{"compound": "Co(CH₂CCH₂)(CO) on Co(0001)", "method": "rev-vdW-DF2", "net Bader charge on the adsorbate [e]": -0.97, "work function change on adsorption (one adsorbate per 0.85 nm²) [eV]": -0.51, "highest harmonic wavenumber of the adsorbate [cm-1]": 3055}
{"compound": "gaseous ReO(OH)", "system": "name: hydroxooxorhenium", "method": "ωB97X-D3(BJ)", "shortest Re-O distance (center to ligand) [Å]": 1.672, "longest Re-O distance (center to ligand) [Å]": 1.845, "O-Re-O angle [degrees]": 145}
{"compound": "wurtzite AlN with Be on 2.08% of the cation sites and O on 2.08% of the anion sites", "system": "stress-free, one quasi-random Al47BeN47O cell, single domain", "method": "r²SCAN+rVV10", "remark": "not checked against measurements", "elastic constant C11 [GPa]": 401, "elastic constant C12 [GPa]": 137, "elastic constant C13 [GPa]": 106, "elastic constant C33 [GPa]": 382, "elastic constant C44 [GPa]": 121}
{"compound": "Σ75 (7-51)[11-2] symmetric tilt grain boundary in fcc Cu", "method": "PBEsol", "remark": "not checked against measurements", "work of separation [J/m²]": 3.27}